Simulation summary

Formula	Space group	System	Theory	Remark	Result	measured
manganese cobalt arsenide (Mn$_2$CoAs$_3$)	No. 164	-	DFT-r2SCAN	-	bulk modulus B$_0$ 90 GPa	-
BaSrSc$_8$Ru$_6$Sb$_2$	No. 99	-	DFT-r2SCAN	-	shear modulus G 37 GPa; Young's modulus (Y) 94 GPa	-
Y$_5$Ge$_3$C (10-12) surface	No. 193	-	DFT-PBEsol	-	work function φ 3.4 eV	-
GaTi$_4$Ge$_2$SbO$_{16}$ (001) surface	No. 51	-	band alignment in G0W0 (on r2SCAN's bands)	-	G0W0 ionization potential 8.81 eV; electron affinity from one-shot GW 6.96 eV	-
NaSrGeSe	No. 111	-	r2SCAN+rVV10	-	ΔH$_f$ -1.2 eV atom⁻¹	-
barium platinum oxide (BaPt$_2$O$_4$)	No. 2	-	DFT-r2SCAN	-	mean atomic volume 14 Å^3/atom	-
palladium iridium oxide (PdIrO$_4$)	No. 10	(10-1) surface plane	DFT-r2SCAN	-	surface energy 1.0 J/m2	-
Bi5Mo2O11Cl5	P-1	-	r2SCAN+D4	-	mean atomic volume 17 Å^3/atom	-
lanthanum gallium oxide (La$_4$Ga$_2$O$_9$)	No. 14	-	DFT-r2SCAN	-	mass per unit volume 5.68 g/cm^3; formation energy ΔE$_{cp}$ relative to the most competing phases -4 meV/atom; E$_{coh}$ per atom 6.35 eV atom⁻¹	-
WSi	P213	(210) surface	DFT-r2SCAN	-	surface energy 2.5 J/m2	-
rubidium calcium bismuth iodide (Rb$_4$CaBiI$_3$)	No. 129	-	r2SCAN+rVV10	-	shear modulus G 6 GPa; Young's modulus (Y) 16 GPa	-
titanium vanadium gallium carbide (TiVGaC)	No. 186	-	DFT-r2SCAN	-	bulk modulus B$_0$ 172 GPa	-
magnesium ruthenium tungsten oxide (Mg$_{11}$RuW$_{12}$O$_{48}$)	No. 3	-	r2SCANh	-	net spin moment 0.0 Bohr magnetons per atom	-
Na3B3C20	Pm-3n	-	DFT-r2SCAN	-	net spin moment 0.0 Bohr magnetons per atom	-
MoGaAl intermetallic	No. 63	-	DFT-r2SCAN	-	mass per unit volume 7.07 g/cm^3; formation energy ΔE$_{cp}$ relative to the most competing phases 27 meV/atom; E$_{coh}$ per atom 4.26 eV atom⁻¹; DOS(E$_F$) 0.23 per eV per atom	-
Rb$_2$Si$_2$O$_5$	No. 72	-	DFT-r2SCAN	-	average surface energy of the equilibrium crystal shape 0.47 J/m2; fraction of the Wulff shape covered by the predominant {hkl} family 51 %; flatness of the equilibrium crystal habit 1.01; elongation of the equilibrium morphology 2.17; equilibrium crystal shape (ECS) sphericity Ψ 0.84; formation energy ΔE$_f$ for a 5 nm crystallite -2.598 eV atom⁻¹	-
Ba$_2$Mo$_2$O$_4$(OH)F$_7$	No. 1	gap: G0W0	the Bethe-Salpeter equation (on r2SCAN's bands)	-	BSE binding energy of the lowest singlet exciton 3.021 eV; E(first non-dark singlet) − E(S$_1$) 943 meV; singlet–triplet energy gap ΔE$_{ST}$ 267.5 meV	-
sodium tantalum oxide (Na$_3$TaO$_4$)	No. 31	(110) surface plane	DFT-r2SCAN	-	surface energy 0.4 J/m2	-
CuMg$_{23}$Cd$_7$GaO$_{32}$	No. 8	-	r2SCANh	-	computed E$_{gap}$ 1.7 eV	-
GdSi$_{62}$P (11-20) surface	No. 160	-	DFT-r2SCAN	may be polar	surface energy 1.5 J/m2	-
Ba$_2$MnCu$_2$ intermetallic	No. 164	-	r2SCAN+rVV10	-	net spin moment 0.9 Bohr magnetons per atom	-
Sr2Ca2YbC3P2	Pnma	-	DFT-r2SCAN	-	mean atomic volume 20 Å^3/atom	-
AuNPd₃	Pm3̄m, cubic	-	DFT-r2SCAN	-	ΔH$_f$ 0.1 eV atom⁻¹	-
LiSrAlN2	P2/m	-	HSEsol	-	computed minimum direct energy gap 2.64 eV; computed energy gap including spin-orbit interaction 2.11 eV; mass per unit volume 4.04 g/cm^3; formation energy ΔE$_{cp}$ relative to the most competing phases 97 meV/atom	-
CaLaZn(PO4)F4	I-4	-	DFT-r2SCAN	-	mass per unit volume 4.51 g/cm^3; formation energy ΔE$_{cp}$ relative to the most competing phases 91 meV/atom; E$_{coh}$ per atom 5.44 eV atom⁻¹	-
yttrium scandium aluminum nitride (Y$_7$Sc$_4$AlN$_{12}$)	No. 156	-	r2SCANh	-	net spin moment 0.0 Bohr magnetons per atom	-
Co3SiN4	Pmn21	(010) surface, slab: large	DFT-r2SCAN	-	F adsorption energy (r2SCAN) -0.42 eV	-
thortveitite-type In$_2$Si$_2$O$_7$	-	-	DFT-r2SCAN	-	mass per unit volume 5.01 g/cm^3; formation energy ΔE$_{cp}$ relative to the most competing phases -22 meV/atom; E$_{coh}$ per atom 5.60 eV atom⁻¹	density 5112 kg/m³
zinc beryllium oxide (Zn$_3$BeO$_4$)	No. 121	-	DFT-r2SCAN	-	high-frequency dielectric constant ε$_∞$ (r2SCAN) 3.89	-
V$_6$CN	No. 2	-	DFT-r2SCAN	-	net spin moment 0.0 Bohr magnetons per atom	-
NaIr2B2	I4/mmm	-	DFT-r2SCAN	-	computed E$_{gap}$ 0.0 eV	-
Cs3Sc8Zr4O8N8	P3	-	r2SCAN+rVV10	-	net spin moment 0.0 Bohr magnetons per atom	-